gaseous dmbd, name: 2,3-dimethyl-1,3-butadiene by binary-encounter-Bethe (BEB) theory on G0W0 levels//ωB97X-D3(BJ) (remark: not checked against measurements) => electron-impact TICS at 10 eV 0.208 Å², electron-impact TICS at 12 eV 0.749 Å², electron-impact TICS at 15 eV 2.24 Å², electron-impact TICS at 20 eV 5.85 Å², electron-impact TICS at 30 eV 11.2 Å², electron-impact TICS at 50 eV 15.4 Å²
gaseous Ir(O)H, name: hydridooxoiridium by binary-encounter-Bethe (BEB) theory on G0W0 levels//ωB97X-D3(BJ) (remark: not checked against measurements) => electron-impact TICS at 10 eV 0.156 Å², electron-impact TICS at 12 eV 0.779 Å², electron-impact TICS at 15 eV 1.87 Å², electron-impact TICS at 20 eV 3.85 Å², electron-impact TICS at 30 eV 6.31 Å², electron-impact TICS at 50 eV 8.22 Å²
gaseous Zr(OMe)4(NHMe2), name: (dimethylamine)tetramethoxozirconium by binary-encounter-Bethe (BEB) theory on Hartree-Fock orbitals with an ωB97M-V threshold (remark: not checked against measurements) => electron-impact TICS at 10 eV 0.249 Å², electron-impact TICS at 12 eV 1.06 Å², electron-impact TICS at 15 eV 3.37 Å², electron-impact TICS at 20 eV 9.14 Å², electron-impact TICS at 30 eV 18.6 Å², electron-impact TICS at 50 eV 27.2 Å²
gaseous Al(CF3), name: (trifluoromethyl)aluminium by binary-encounter-Bethe (BEB) theory on G0W0 levels//ωB97X-D3(BJ) (remark: not checked against measurements) => electron-impact TICS at 10 eV 0.150 Å², electron-impact TICS at 12 eV 0.514 Å², electron-impact TICS at 15 eV 1.11 Å², electron-impact TICS at 20 eV 2.51 Å², electron-impact TICS at 30 eV 4.97 Å², electron-impact TICS at 50 eV 7.27 Å²
gaseous Co(acac)3, name: tris(acetylacetonato)cobalt by binary-encounter-Bethe (BEB) theory on G0W0 levels//ωB97X-D3(BJ) (remark: not checked against measurements) => electron-impact TICS at 10 eV 0.960 Å², electron-impact TICS at 12 eV 2.90 Å², electron-impact TICS at 15 eV 7.34 Å², electron-impact TICS at 20 eV 18.0 Å², electron-impact TICS at 30 eV 34.0 Å², electron-impact TICS at 50 eV 48.4 Å²
gaseous ScCp2Br, name: bromobis(cyclopentadienyl)scandium by binary-encounter-Bethe (BEB) theory on G0W0 levels//ωB97X-D3(BJ) (remark: not checked against measurements) => electron-impact TICS at 10 eV 0.785 Å², electron-impact TICS at 12 eV 3.16 Å², electron-impact TICS at 15 eV 7.17 Å², electron-impact TICS at 20 eV 14.1 Å², electron-impact TICS at 30 eV 23.8 Å², electron-impact TICS at 50 eV 31.1 Å²
gaseous BBr3(thf), name: tribromo(tetrahydrofuran)boron by binary-encounter-Bethe (BEB) theory on G0W0 levels//ωB97X-D3(BJ) (remark: not checked against measurements) => electron-impact TICS at 10 eV 0.179 Å², electron-impact TICS at 12 eV 1.98 Å², electron-impact TICS at 15 eV 5.62 Å², electron-impact TICS at 20 eV 11.8 Å², electron-impact TICS at 30 eV 20.2 Å², electron-impact TICS at 50 eV 26.5 Å²
gaseous GeCl2(OH), name: dichloro(hydroxo)germanium by binary-encounter-Bethe (BEB) theory on G0W0 levels//ωB97X-D3(BJ) (remark: not checked against measurements) => electron-impact TICS at 10 eV 0.0265 Å², electron-impact TICS at 12 eV 0.189 Å², electron-impact TICS at 15 eV 1.58 Å², electron-impact TICS at 20 eV 4.35 Å², electron-impact TICS at 30 eV 8.14 Å², electron-impact TICS at 50 eV 11.2 Å²
gaseous Si(NEt2)(OMe)3, name: (diethylamino)trimethoxysilane by binary-encounter-Bethe (BEB) theory on G0W0 levels//ωB97X-D3(BJ) (remark: not checked against measurements) => electron-impact TICS at 10 eV 0.214 Å², electron-impact TICS at 12 eV 0.845 Å², electron-impact TICS at 15 eV 3.46 Å², electron-impact TICS at 20 eV 10.1 Å², electron-impact TICS at 30 eV 20.2 Å², electron-impact TICS at 50 eV 29.0 Å²
gaseous IrCl, name: iridium monochloride by binary-encounter-Bethe (BEB) theory on G0W0 levels//ωB97X-D3(BJ) (remark: not checked against measurements) => electron-impact TICS at 10 eV 0.277 Å², electron-impact TICS at 12 eV 1.20 Å², electron-impact TICS at 15 eV 3.03 Å², electron-impact TICS at 20 eV 5.65 Å², electron-impact TICS at 30 eV 8.70 Å², electron-impact TICS at 50 eV 10.8 Å²
gaseous SiH(OSiH3), name: hydrido(siloxo)silicon by binary-encounter-Bethe (BEB) theory on G0W0 levels//ωB97X-D3(BJ) (remark: not checked against measurements) => electron-impact TICS at 10 eV 0.193 Å², electron-impact TICS at 12 eV 0.652 Å², electron-impact TICS at 15 eV 1.83 Å², electron-impact TICS at 20 eV 4.17 Å², electron-impact TICS at 30 eV 7.27 Å², electron-impact TICS at 50 eV 9.40 Å²
gaseous WCl, name: tungsten monochloride by binary-encounter-Bethe (BEB) theory on G0W0 levels//ωB97X-D3(BJ) (remark: not checked against measurements) => electron-impact TICS at 10 eV 0.676 Å², electron-impact TICS at 12 eV 1.66 Å², electron-impact TICS at 15 eV 3.63 Å², electron-impact TICS at 20 eV 6.16 Å², electron-impact TICS at 30 eV 8.92 Å², electron-impact TICS at 50 eV 10.5 Å²
gaseous SbCl3(NH3), name: amminetrichloroantimony by binary-encounter-Bethe (BEB) theory on G0W0 levels//ωB97X-D3(BJ) (remark: not checked against measurements) => electron-impact TICS at 10 eV 0.0181 Å², electron-impact TICS at 12 eV 0.696 Å², electron-impact TICS at 15 eV 3.48 Å², electron-impact TICS at 20 eV 7.96 Å², electron-impact TICS at 30 eV 13.8 Å², electron-impact TICS at 50 eV 18.1 Å²
gaseous CCl2I, name: dichloroiodomethyl radical by binary-encounter-Bethe (BEB) theory on G0W0 levels//ωB97X-D3(BJ) (remark: not checked against measurements) => electron-impact TICS at 10 eV 0.166 Å², electron-impact TICS at 12 eV 0.881 Å², electron-impact TICS at 15 eV 2.89 Å², electron-impact TICS at 20 eV 6.28 Å², electron-impact TICS at 30 eV 10.6 Å², electron-impact TICS at 50 eV 13.7 Å²
gaseous LaO(OH), name: hydroxooxolanthanum by binary-encounter-Bethe (BEB) theory on G0W0 levels//ωB97X-D3(BJ) (remark: not checked against measurements) => electron-impact TICS at 10 eV 0.503 Å², electron-impact TICS at 12 eV 1.60 Å², electron-impact TICS at 15 eV 3.16 Å², electron-impact TICS at 20 eV 5.26 Å², electron-impact TICS at 30 eV 7.95 Å², electron-impact TICS at 50 eV 10.4 Å²
gaseous Rh(CO)2, name: dicarbonylrhodium by binary-encounter-Bethe (BEB) theory on G0W0 levels//ωB97X-D3(BJ) (remark: not checked against measurements) => electron-impact TICS at 10 eV 0.558 Å², electron-impact TICS at 12 eV 1.52 Å², electron-impact TICS at 15 eV 2.79 Å², electron-impact TICS at 20 eV 5.24 Å², electron-impact TICS at 30 eV 8.93 Å², electron-impact TICS at 50 eV 12.1 Å²